Calculated properties

| formula | space group | method | result |
|---|---|---|---|
| BeCd3HgTe5 | P1 | HSE06 hybrid DFT | effective mass of electrons 0.11 mₑ |
| AcAgOSe | P4/nmm | TM | volume 20.6 A^3/atom |
| MgSc2Al | Fm-3m | AM05 | volume 20.5 A^3/atom |
| Ba2Ca6Zn3Ag | I4mm | r2SCAN meta-GGA | density of states N(E) averaged over approximately EF ± 0.4 eV 0.823 states/eV per atom; highest zone-center phonon frequency of the computed cell 183.1 cm^-1; excess enthalpy over a mechanical mixture of P4mm BaCa3Zn2 and P4mm BaCa3Ag2 1.082 meV per atom |
| Mg3La3Cu2AuZn3 | Imm2 | r2SCAN+SOC | density of states N(E) averaged over approximately EF ± 0.4 eV 0.521 states/eV per atom |
| NbMo2Cu | P4/mmm | HSE06 hybrid DFT | theoretical band gap 0.00 eV |
| CaSiP2O8 | C2/m | GGA-PBEsol | theoretical band gap 5.50 eV |
| KOsF6 | R-3m | r2SCAN meta-GGA | largest local magnetic moment (spin contribution) 1.672 μB |